Simulation summary

Task: estimate the SevenNet-l3i5 (machine-learned potential) result for PdCuFe2N (P4/mmm, no. 123) (remark: doubtful: the cell and its end members may not have kept one structure).
Answer: enthalpy of mixing ΔH_mix from the Pm-3m end members Cu3PdN and Fe3PdN 0.192 meV atom⁻¹